First-principles data

reaction Al(dmap)I2* → Al(dmap)I* + I* on Al-terminated NiAl(100), dmap: 1-dimethylamino-2-propoxide by harmonic transition-state theory on RPBE//rev-vdW-DF2 (remark: no saddle, as the path falls straight to the products) => log10 of the forward rate constant in s⁻¹ (200 °C) 12.0, log10 of the forward rate constant in s⁻¹ (300 °C) 12.1, log10 of the forward rate constant in s⁻¹ (400 °C) 12.2, log10 of the backward rate constant in s⁻¹ (300 °C, per site at unit coverages) 7.2, log10 of the reaction probability per collision from the gas (300 °C) 0.0
Si(100)-(2×1):Cl with one Cl on each dimer atom, etch step (*Si)GeCl3 + *Si-Cl → *Si-*Si + GeCl4(g), where the two that stay were already bonded before the step (GeCl4 leaving, with a neighbour's Cl; once the site has reacted with 2 Cl2; Ge in place of the reacting Si atom), surface area of 1.18 nm² per cell by HSE06-D3(BJ)//r²SCAN+rVV10 (remark: not checked against measurements; includes the strain of a crowded layer; the atom is taken from another neighbour than the equation's) => reaction energy (to the separated products, at the best site found) -0.05 eV
amorphous In-Ga mixed oxide with a molar In-to-Ga ratio of 3:1, Ga atom (bonded to 4 O; 2.45 Å from the defect) at interstitial H (charge +1; as a hydroxyl; nearest metals Ga at 2.5 Å, In at 2.5 Å, In at 2.6 Å, In at 2.6 Å and In at 3.1 Å) by LAK on r²SCAN geometries (remark: such values missed their lab check; a learned potential made the glass) => quadrupole coupling C_Q of ⁷¹Ga 22.3 MHz
cubic RuTi (space group Pm-3m), F bound to the Ti vacancy, F neighbors: 1 Ru + 4 Ti, one Ru relocated (Ru site → Ti site), incl. vacancy formation energy, μ(F) from F2(g), μ(Ti) from elemental Ti by r²SCAN+rVV10 on rescaled r²SCAN geometries (remark: not checked against measurements) => solution energy (without zero-point energy) 2.24 eV, solution energy (with zero-point energy from r2SCAN) 2.27 eV
alpha-Al2O3 (space group R-3c), Cl on O's site next to Y on Al's site, charge +2, spin 1/2, about C1 symmetry, nucleus: Al with 5 O at 1.78 to 2.02 Å, 2.37 Å from the atom with the most spin by DD-PBE0 on HSE06 geometries (remark: the isotropic part lacks core polarization) => isotropic ²⁷Al hyperfine coupling a -16.3 MHz, axial ²⁷Al hyperfine coupling b (A∥ = a + 2b) 0.38 MHz
otherwise clean GaP(110) surface, reaction CH3* + H* → CH4(g) (recombinative desorption) at two bonded surface atoms (Ga-CH3 and P-H), in-plane supercell area of 1.25 nm² by r²SCAN+rVV10 (remark: this method missed its lab check on barriers; a higher saddle may lie on the way) => activation barrier 1.80 eV, reverse barrier (from the adsorbed products) 1.82 eV
reaction Cu(hfac)2(g) + 4 H2O(g) → Cu(s) + Hhfac(g) + 3 CO2(g) + C2H2(g) + 6 HF(g), Hhfac: hexafluoroacetylacetone (enol), hfac: hexafluoroacetylacetonate by optB88-vdW//rev-vdW-DF2 (remark: this method missed its lab check, putting depositions too far uphill) => electronic reaction energy -0.35 eV, reaction free energy with each gas at 1 bar (200 °C) -5.06 eV, reaction free energy with each gas at 1 bar (300 °C) -5.96 eV, reaction free energy with each gas at 1 bar (400 °C) -6.86 eV
amorphous Ga-Zn mixed oxide with a molar Ga-to-Zn ratio of 2:1, Zn atom (bonded to 4 O at 1.93 to 2.02 Å), sample 6, generated by quenching, no defect introduced by HSE06 on r²SCAN geometries (remark: such values missed their lab check; a learned potential made the glass) => quadrupole coupling C_Q of ⁶⁷Zn 12.6 MHz